- La3Au2Ag3 in P-62m, neutral O interstitial, 24-atom cell, from the pure elements: AM05 (remark: doubtful: it includes the strain energy of another functional's geometry) energy of formation -4.51 eV
- Ti2NbC2N in I4mm: PET-OMat-S (machine-learned potential) formation energy -1.06 eV atom⁻¹
- Mo1 Nb2 Ti1 in Fm3̄m, no. 225, (110)-oriented surface, thickness t = 6.8 Å: DFT-r2SCAN DOS within ~0.2 eV of E_F 1.368 states/eV per atom
- Au5 Cu1 Sn4 in I4, no. 79, (110)-oriented surface, thickness t = 5.9 Å: DFT-HSE06 computed band gap E_g 0.00 eV
- Cr1 Mn1 Se4 in P2/m, no. 10, 2D form, 2-layer-thick film: DFT (LDA) magnetic moment 0.85 Bohr magnetons per atom
- Si2 V2 W1, slab model of the (100) surface, slab thickness of about 10 Å, indexed in the ordered cell, V atoms nearest the surface replaced with Ta: rev-vdW-DF2 WF 4.64 eV
- Sc6GeTe5 in C2/m: DFT-PBEsol transverse sound velocity v_t of the polycrystalline aggregate 2.556 km s⁻¹, elastic Debye temperature θ_D 294.3 K
- F6 Ga1 Ti1 in R3̄, no. 148, neutral Cu in an interstitial position, 32 atoms per supercell, pure elements as reference: DFT-PBEsol energy of formation 3.02 eV
- C1 Ga1 Mn1 Mo1 in P6₃mc, no. 186: DFT-PBEsol DOS within ~0.4 eV of E_F 0.527 states/eV per atom, electron spin polarization in an energy window around E_F -27.22 %, highest spin moment of any atom 1.722 μB
- ordered Si₀.₅Ge₀.₅ in Pnnm, no. 58, (100)-oriented surface, H-terminated 11.1 Å slab: DFT-r2SCAN valence band maximum below the vacuum level 4.96 eV
- LiCaCoH6 in F-43m, (110) surface, 7.1 Å film: DFT-HSE06 slab thickness d between the centres of the outermost atoms 6.780 angstrom, shortest interatomic distance 1.523 angstrom
- Co4 Mo1 Nb1 in P3̄m1, no. 164, (101̄0)-oriented surface, thickness t = 4.0 Å: DFT-r2SCAN DOS within ~0.2 eV of E_F 0.934 states/eV per atom, electron spin polarization in an energy window around E_F -30.87 %
- Al5 Fe6 Mn1 in Cmmm, no. 65: DFT-r2SCAN (remark: doubtful: it relaxed to a cell whose proportions differ from the given one's by over 8%) magnetic moment 1.33 Bohr magnetons per atom
- Al1 As2 Ga2 P1 in C2, no. 5, Pb substituting for Ga (next to 3 As and 1 P), 1 of 12 replaced: DFT-HSE06 (remark: doubtful: it includes the strain energy of another functional's geometry) energy of substitution 2.35 eV
- N2 Ta1 W1 in Cmc2₁, no. 36: r²SCAN+D3(BJ) DOS within ~0.2 eV of E_F 0.419 states/eV per atom
- NaMnCl3 in R-3: r²SCAN+rVV10 formation energy -1.87 eV atom⁻¹; vs experimental value: formation enthalpy = -214.5 kcal/mol (298 K, solution calorimetry)